compound	theory	remark	base-10 logarithm of the forward reaction rate constant in s⁻¹ at 200 °C	base-10 logarithm of the forward reaction rate constant in s⁻¹ at 300 °C	base-10 logarithm of the forward reaction rate constant in s⁻¹ at 400 °C	log10 kb (s⁻¹ per site, unit coverages) at 300 °C	common logarithm of the reaction probability per molecule striking the surface from the gas at 300 °C
SiF2* dissociation to SiF* + F* at the (100) surface of iridium	harmonic transition-state theory on rev-vdW-DF2	this method missed its lab check on barriers	2.9	4.6	5.7	7.5	0.0